Computed values

Q: What does r2SCAN+rVV10 give for RbInAl2I8 (P-3)?
A: The theoretical E_gap is 3.0 eV.

Task: estimate the HSE06 result for Ba2Sc2Ge2O (I4/mmm).
Answer: theoretical E_gap 0.0 eV